DFT results

CdCl2-type cobaltous chloride by r²SCAN+rVV10 → heat of formation -1.07 eV/atom [measured: formation enthalpy -312.5 kJ/mol (hexagonal, 298 K)]
double perovskite La₂LiNbO₆ by DFT (r2SCAN) → heat of formation -3.32 eV/atom
tetragonal CaNi₂O₄ [I4₁/a] by r²SCAN+U → heat of formation -1.59 eV/atom
orthorhombic BaS₄Y₂ [Cmcm] by r²SCAN+rVV10 → heat of formation -2.48 eV/atom
trigonal Cs₂KO₈RbRu₂ [P3̄m1] by DFT (r2SCAN) → heat of formation -1.47 eV/atom
orthorhombic Bi₃CaO₄Te₂ [Amm2] by DFT (r2SCAN) → heat of formation -1.35 eV/atom
rhombohedral Br₄Cs₃Ra₂Sb [R3̄m] by r²SCAN+rVV10 → heat of formation -1.88 eV/atom
monoclinic Cs₂S₂SnTe [C2/m] by r²SCAN+rVV10 → heat of formation -1.05 eV/atom
TaMoNi6 [Pmm2] by DFT (r2SCAN) → heat of formation -0.20 eV/atom
Gd2ZnSeS3 [Pc] by DFT (PBE) → heat of formation -1.64 eV/atom
triclinic F₆In₃V [P1] by r²SCAN+U → heat of formation -2.36 eV/atom
trigonal Ba₃P₂Se₈ [P3̄m1] by r²SCAN+rVV10 → heat of formation -1.28 eV/atom
tetragonal Pt₅SiZn [P4/mmm] by DFT (r2SCAN) → heat of formation -0.52 eV/atom
trigonal BaO₆Ru₂ [P3̄1m] by DFT (PBE) → heat of formation -1.49 eV/atom
orthorhombic NiP₂Rb₂ [Ibam] by DFT (r2SCAN) → heat of formation -0.33 eV/atom
monoclinic AuKTe₂ [C2/m] by HSEsol → heat of formation -0.55 eV/atom